Computed values

Formula & Symmetry & Case & Theory & Remark & Result \\
\hline
KNd(SO$_4$)$_2$·H$_2$O & P2$_1$/c, #14 & potassium vacancy defect (VK), in the growth regime where the defect forms most readily & r2SCAN with HSE06 band edges & further charges may be stable & E$_{form}$ at the VBM (q = 0) 1.86 eV; E$_{form}$ at the VBM (q = -1) 3.59 eV \\
BaAl2(P2O7)2 & P-1 & O vacancy, site 2i at 0.07 0.68 0.26, in the growth that favours it most & r2SCAN with HSE06 band edges & - & E$_{form}$ at the VBM (q = +2) -3.47 eV; E$_{form}$ at the VBM (q = +1) -0.99 eV; E$_{form}$ at the VBM (q = 0) 1.52 eV; E$_{form}$ at the VBM (q = -1) 8.32 eV; E$_{form}$ at the VBM (q = -2) 15.13 eV \\
Bi$_2$Mg$_4$O$_9$ & P$\bar{3}$c1, #165 & interstitial hydrogen atom (H$_{\mathrm{i}}$), equilibrated with the crystal's decomposition phases & r2SCAN with HSE06 band edges & further charges may be stable & E$_{form}$ at the VBM (q = +1) -1.25 eV; E$_{form}$ at the VBM (q = -1) 4.71 eV \\
ZnMoTeO6 & P21212 & Te on Mo's site, in the growth that favours it most & r2SCAN+rVV10 with HSE06 band edges & - & E$_{form}$ at the VBM (q = +2) -0.51 eV; E$_{form}$ at the VBM (q = 0) 1.32 eV; E$_{form}$ at the VBM (q = -1) 4.21 eV; E$_{form}$ at the VBM (q = -2) 6.61 eV \\
CsTbZnSe3 & Cmcm & Tb vacancy, in the growth that favours it most & r2SCAN+rVV10 with HSE06 band edges & further charges may be stable & E$_{form}$ at the VBM (q = -3) 5.89 eV \\
CuNbS3 & Pnma & Cu vacancy, in the growth that favours it most & r2SCAN with HSE06 band edges & further charges may be stable & E$_{form}$ at the VBM (q = +1) 1.25 eV; E$_{form}$ at the VBM (q = -1) 1.43 eV \\
YAg$_2$GaS$_4$ & P1, #1 & fluorine incorporated on the sulfur sublattice (FS), 1a site (0.88, 0.36, 0.27), most favorable growth conditions for the defect & r2SCAN with HSE06 band edges & - & E$_{form}$ at the VBM (q = +1) 0.42 eV; E$_{form}$ at the VBM (q = -1) 3.00 eV \\
Sr$_4$As$_2$O & I4/mmm, #139 & interstitial hydrogen atom (H$_{\mathrm{i}}$), in the growth regime where the defect forms most readily & r2SCAN+rVV10 with HSE06 band edges & - & E$_{form}$ at the VBM (q = +1) 0.34 eV; E$_{form}$ at the VBM (q = -1) 2.08 eV \\